DFT results

Formula  Case  Functional  Remark  Result
threefold-coordinated Si atom (O_3≡Si•) near the interface of SiO2 on Si(001) (model 2)  2.6 Å into the amorphous SiO2 from interface 1, total charge 0, reaction: Si-H → bare Si + H on a nearby anion  r²SCAN + harmonic transition-state theory  one path at one site in one model; only H's modes are counted; no tunnelling; the same calculation in HSE06 missed its lab check  deuterium kinetic isotope effect (k_H/k_D) on the forward rate constant at 125 °C 2.3; deuterium kinetic isotope effect (k_H/k_D) on the forward rate constant at 400 °C 1.7
intact Ga–O bond near the amorphous Al2O3/amorphous InGaZnO4 interface  2.3 Å into the amorphous InGaZnO4 from interface 1, total charge 0, reaction: among the atoms of Ga-O + HF, a step that breaks Ga-O and O-H and forms O-H  r²SCAN + harmonic transition-state theory  one path at one site in one model; a more direct path may be much lower; only H's modes are counted; no tunnelling; not checked against measurements  deuterium kinetic isotope effect (k_H/k_D) on the forward rate constant at 125 °C 1.8; deuterium kinetic isotope effect (k_H/k_D) on the forward rate constant at 400 °C 1.6; hydrogen/deuterium rate ratio of the back reaction at 125 °C 1.9; hydrogen/deuterium rate ratio of the back reaction at 400 °C 1.7
oxygen vacancy (V_O) close to the interface between amorphous HfO2 and amorphous Al2O3  0.1 Å into the amorphous Al2O3 from interface 1, total charge +1, reaction: H in the O vacancy → the vacancy + H on a nearby anion  r²SCAN + harmonic transition-state theory  one path at one site in one model; only H's modes are counted; no tunnelling; not checked against measurements  deuterium kinetic isotope effect (k_H/k_D) on the forward rate constant at 125 °C 1.7; deuterium kinetic isotope effect (k_H/k_D) on the forward rate constant at 400 °C 1.5
Si dangling-bond defect (nearest neighbors: two O, one Si) near the Si0.75Ge0.25(110)/SiO2 interface with the Si0.75Ge0.25 epitaxially strained to Si  1.4 Å into the amorphous SiO2 from interface 1, total charge 0, reaction: Si• + HF → Si-F + H  r²SCAN + harmonic transition-state theory  one path at one site in one model; only H's modes are counted, with one too many at the saddle; no tunnelling; not checked against measurements  deuterium kinetic isotope effect (k_H/k_D) on the forward rate constant at 125 °C 2.3; deuterium kinetic isotope effect (k_H/k_D) on the forward rate constant at 400 °C 1.5; hydrogen/deuterium rate ratio of the back reaction at 125 °C 0.6; hydrogen/deuterium rate ratio of the back reaction at 400 °C 0.8
near-interface N dangling bond back-bonded to two Si for Si2N2O on Si(001)  0.9 Å into the amorphous Si2N2O from interface 1, total charge +1, reaction: N-H + H in a bond of the channel → bare N + H2  r²SCAN + harmonic transition-state theory  one path at one site in one model; a route with other bond changes is lower; an end point may not be fully relaxed; more than one step, with one saddle converged; only H's modes are counted; no tunnelling; not checked against measurements  deuterium kinetic isotope effect (k_H/k_D) on the forward rate constant at 125 °C 4.6; deuterium kinetic isotope effect (k_H/k_D) on the forward rate constant at 400 °C 2.6; hydrogen/deuterium rate ratio of the back reaction at 125 °C 2.2; hydrogen/deuterium rate ratio of the back reaction at 400 °C 2.0
SiO2 on Si0.5Ge0.5(001) with the in-plane lattice parameter of the Si0.5Ge0.5 fixed to that of Si  Si dangling bond (backed by two Si and one Ge, a centre of the Pb family) near the interface, 0.9 Å into the Si0.5Ge0.5 from interface 1, total charge +1, reaction: Si-H + H on an anion → bare Si + H2  r²SCAN + harmonic transition-state theory  one path at one site in one model; the reactants have a lower arrangement; a lower spin state wasn't relaxed; only H's modes are counted; no tunnelling; the same calculation in HSE06 missed its lab check  deuterium kinetic isotope effect (k_H/k_D) on the forward rate constant at 125 °C 3.3; deuterium kinetic isotope effect (k_H/k_D) on the forward rate constant at 400 °C 2.2
a regular Si-Si bond near the interface of Si4O5N2 on Si(001)  1.0 Å into the Si from interface 1, total charge 0, reaction: Si-Si + H2 → Si-H + H-Si  r²SCAN + harmonic transition-state theory  one path at one site in one model; only H's modes are counted; no tunnelling; not checked against measurements  deuterium kinetic isotope effect (k_H/k_D) on the forward rate constant at 125 °C 2.3; deuterium kinetic isotope effect (k_H/k_D) on the forward rate constant at 400 °C 2.2; hydrogen/deuterium rate ratio of the back reaction at 125 °C 2.5; hydrogen/deuterium rate ratio of the back reaction at 400 °C 1.9
O-vacancy defect near the Hf0.5Zr0.5O2(100) (orthorhombic)/SiO2 (amorphous) interface  0.6 Å into the amorphous SiO2 from interface 1, total charge +1, reaction: H in the O vacancy → the vacancy + H on a nearby anion  r²SCAN + harmonic transition-state theory  one path at one site in one model; only H's modes are counted, with one too many at the saddle; no tunnelling; not checked against measurements  deuterium kinetic isotope effect (k_H/k_D) on the forward rate constant at 125 °C 0.9; deuterium kinetic isotope effect (k_H/k_D) on the forward rate constant at 400 °C 0.9; hydrogen/deuterium rate ratio of the back reaction at 125 °C 1.7; hydrogen/deuterium rate ratio of the back reaction at 400 °C 1.4